First-principles data

aqueous [TiF6]²⁻, octahedral, singlet | B3LYP-D4/C-PCM with no outer waters | bond distance R(Ti–F): 1.884 Å